With DFT (r2SCAN), we obtain for Ga in an interstitial position (Ga(i)) in c-Si (minimum-energy configuration at every charge state) a relaxation volume for q = +1, EF at the VBM of 14.1 Å3, a relaxation volume for q = +1, EF at the CBM of 11.3 Å3, a sensitivity of the defect formation energy to biaxial tensile strain in the (001) plane, charge state +1, electron chemical potential at the VBM of -108 meV/% and a formation energy change per unit tensile strain under [110] uniaxial stress, q = +1, EF at the valence band maximum of -51 meV/%.
Calculations on the vacancy–H complex (V(Ga)–H(i)) in hexagonal GaN (minimum-energy configuration at every charge state) with hybrid DFT (HSE06) (remark: the spin is unsure; not checked against measurements) yield a relaxation volume in charge state 0 of 3.2 Å3, a slope of the defect formation energy versus biaxial strain in the (001) plane (tensile positive) for charge state 0 of -64 meV/%, a strain sensitivity of the defect formation energy under [100] uniaxial tensile stress, signed minimum over orientations (q = 0) of -25 meV/% and a strain derivative of the defect formation energy for uniaxial stress along [100] (tensile strain positive), charge state 0, maximum over defect orientations of -15 meV/%.
Calculations on Au in an interstitial position (Au(i)) in baddeleyite (ZrO2) (minimum-energy geometry along the jump path) with hybrid DFT (HSE06) (remark: a rival form or path lies close; not checked against measurements) yield a relaxation volume for q = +3, EF at the VBM of 14.8 Å3 and a relaxation volume for q = +3, EF at the CBM of 13.1 Å3.
With RPBE, we obtain for the Ta–vacancy complex (Ta(Ti)–V(Ti)) in C54-TiSi2 (minimum-energy geometry along the jump path) (remark: a rival form or path lies close; not checked against measurements) a relaxation volume of -2.7 Å3.
With HSEsol, we obtain for the C–Cu complex (C(Si)–Cu(i)) in α-quartz SiO2 (minimum-energy configuration at every charge state) (remark: not checked against measurements) a relaxation volume for q = +1, EF at the VBM of -28.7 Å3, a relaxation volume for q = +1, EF at the CBM of -12.0 Å3, a sensitivity of the defect formation energy to biaxial tensile strain in the (001) plane, charge state +1, electron chemical potential at the VBM of 92 meV/%, a rate of change of the formation energy with uniaxial-stress tensile strain along [100], q = +1, Fermi energy at the valence band edge, lowest value over orientations of 9 meV/% and a maximum strain derivative of the defect formation energy over orientations, uniaxial tension along [100], charge state +1, Fermi level at the VBM of 57 meV/%.
With hybrid DFT (HSE06), we obtain for Al-site Ru (Ru(Al)) in wurtzite AlN (P63mc, hexagonal) (minimum-energy configuration at every charge state) (remark: the spin is unsure; not checked against measurements) a relaxation volume for q = -1, EF at the VBM of 6.5 Å3, a relaxation volume for q = -1, EF at the CBM of -0.5 Å3, a sensitivity of the defect formation energy to biaxial tensile strain in the (001) plane, charge state -1, electron chemical potential at the VBM of -353 meV/% and a formation energy change per unit tensile strain under [100] uniaxial stress, q = -1, EF at the valence band maximum of -125 meV/%.
With DD-r2SCAN, we obtain for Y on Hf's site in monoclinic HfO2 (P21/c) (in its lowest form at each charge) (remark: not checked against measurements) a relaxation volume for q = -1, EF at the VBM of 7.9 Å3, a relaxation volume for q = -1, EF at the CBM of 6.7 Å3, a sensitivity of the defect formation energy to biaxial tensile strain in the (001) plane, charge state -1, electron chemical potential at the VBM of -160 meV/% and a formation energy change per unit tensile strain under [100] uniaxial stress, q = -1, EF at the valence band maximum of -85 meV/%.
With hybrid DFT (HSE06), we obtain for the O–P complex (O(C)–P(Si)) in zinc-blende SiC (minimum-energy configuration at every charge state) (remark: the pair may not be bound; not checked against measurements) a relaxation volume for q = +3, EF at the VBM of -1.7 Å3, a relaxation volume for q = +3, EF at the CBM of -2.9 Å3, a sensitivity of the defect formation energy to biaxial tensile strain in the (001) plane, charge state +3, electron chemical potential at the VBM of 33 meV/%, a rate of change of the formation energy with uniaxial-stress tensile strain along [110], q = +3, Fermi energy at the valence band edge, lowest value over orientations of -25 meV/% and a maximum strain derivative of the defect formation energy over orientations, uniaxial tension along [110], charge state +3, Fermi level at the VBM of 59 meV/%.
With DD-r2SCAN, we obtain for the Al–O complex (Al(Ga)–O(i)) in β-Ga2O3 (C2/m, monoclinic) (minimum-energy configuration at every charge state) (remark: not checked against measurements) a relaxation volume for q = +1, EF at the VBM of 6.0 Å3 and a relaxation volume for q = +1, EF at the CBM of 13.2 Å3.
With hybrid DFT (HSE06), we obtain for Ga-site Ti (Ti(Ga)) in InGaZnO4 (indium gallium zinc oxide) (P2/m, monoclinic) (cation-ordered structure, lowest-energy configuration for each charge state) (remark: not checked against measurements) a relaxation volume for q = +1, EF at the VBM of 4.2 Å3, a relaxation volume for q = +1, EF at the CBM of 7.9 Å3, a sensitivity of the defect formation energy to biaxial tensile strain in the (001) plane, charge state +1, electron chemical potential at the VBM of 76 meV/% and a formation energy change per unit tensile strain under [100] uniaxial stress, q = +1, EF at the valence band maximum of 20 meV/%.
Calculations on B-site vanadium in cubic BN (minimum-energy configuration at every charge state) with hybrid DFT (HSE06) (remark: not checked against measurements) yield a relaxation volume in charge state 0 of 10.9 Å3, a slope of the defect formation energy versus biaxial strain in the (001) plane (tensile positive) for charge state 0 of -429 meV/% and a strain derivative of the defect formation energy under uniaxial tension along [110], charge state 0 of -217 meV/%.
Calculations on O trapped at a vacancy of Al in AuAl2 (Fm-3m) (O next to 3 Al, one Au atom moved from its own site to a site of Al) with DFT (r2SCAN) (remark: rough, from a coarse k-mesh) yield a relaxation volume of -4.7 Å3.